{"formula": "CuI dissociation (CuI* → Cu* + I*) on Al-terminated θ-CuAl2(001) carrying 6.2 preadsorbed C2H5 per square nanometre", "case": "lateral cell area: 1.46 nm²", "xc": "optB88-vdW//rev-vdW-DF2", "remark": "the same calculation in rev-vdW-DF2 missed its lab check on clean surfaces' barriers; the surface itself rearranges; the layer rearranges into a lower form than its reference; an adsorbed atom has sunk below the surface; the layer has a lower arrangement that the search missed; the barrier may be too high, as the path starts above the reactants' lowest state; the saddle has no imaginary mode on a rigid slab", "transition-state energy relative to the separately adsorbed products [eV]": 0.80}
{"formula": "SiH3CH3* → SiH2CH3* + H* over Si-terminated NbSi2(10-12) in the presence of 3.9 N(CH3)2 per nm²", "case": "lateral cell area: 1.53 nm²", "xc": "RPBE//rev-vdW-DF2", "remark": "the surface itself rearranges; the layer rearranges into a higher form than its reference, and a lower one may exist", "transition-state energy relative to the separately adsorbed products [eV]": 0.85}